Simulation summary

The band of the bend of OH bonded to two Al (the lower in wavenumber of 2 such; 2 modes per cell) at the reacting site before the step O-H* + SiH2Cl2 → O-SiH2Cl* + HCl on hydroxylated alpha-Al₂O₃ (0001) carrying 15.3 × 10¹⁴ bridging OH/cm² (1.4 nm² per periodic cell) was studied in r2SCAN+rVV10 (remark: such values missed their lab check in r2SCAN+rVV10; less sure, as it couples to atoms that were held), where its intensity-weighted mean harmonic frequency equals 794 cm⁻¹ and its harmonic wavenumber ν̃ of the deuterated analogue (D instead of H) equals 629 cm⁻¹.
A defect pair of hafnium replacing silicon and silicon on the nitrogen site (HfSi–SiN) in beta-Si₃N₄ (charge +4, Cs symmetry, local vibrational mode: the 3rd highest of 4 found about its light atoms, mostly of atoms other than the defect's Si, in a phonon gap) was studied in DFT (r2SCAN) (remark: its lab check passed, but had no case like this; further local modes may be missing; may lie within the host's longitudinal optical band), where its harmonic vibrational frequency equals 773 cm⁻¹.
A defect pair of a substitutional sulfur impurity and an oxygen interstitial (S_Si–Oᵢ) in Si-I (charge +2, Cs symmetry, local vibrational mode: the highest of 2, an asymmetric Si-O-Si stretch) was studied in PBEsol at r2SCAN's lattice, where its harmonic frequency calculated in the 64-atom host supercell with one k-point equals 1073 cm⁻¹.
Within r2SCAN+rVV10, a gain peak (mostly the antisymmetric deformation of CH3 bonded to Si; the lower in wavenumber of 2 such) in the infrared difference spectrum (after less before, reacting groups only, field normal to the surface, 20 cm-1 line width) of the step O-H* + SiMe3Cl → O-SiMe3* + HCl on hydroxylated m-HfO₂(1̄11) with 2.3 terminal and 2.3 bridging OH groups per nm² (1.3 nm² per periodic cell) (remark: such values missed their lab check in r2SCAN+rVV10; the product may have lower forms) is found to have a harmonic frequency of 1449 cm⁻¹.
Within DFT (r2SCAN), a defect pair of a vacant nitrogen site and a hydrogen interstitial (Va_N–Hᵢ) in α-GaN (charge 0, Cs symmetry, local vibrational mode: the 3rd highest of 3, a bend or wag of H across its bonds to Ga and Ga) is found to have a harmonic vibrational frequency of 818 cm⁻¹.
The band of the O-H stretch of OH bonded to Si (3 modes per cell) on TMS-functionalized SiO₂(101) (α-cristobalite, 2.4 OTMS and 2.4 OH per nm²) (1.6 nm² per periodic cell) was studied in rev-vdW-DF2 (remark: such values missed their lab check in r2SCAN+rVV10; one of several forms of this termination), where its intensity-weighted mean harmonic frequency equals 3657 cm⁻¹.